Calculated properties

HSE06 run on AlGa3In4As8 (P-4m2, tetragonal) finished: onset of strong absorption (10 per μm) = 2.203 eV, extinction coefficient at 193 nm = 2.568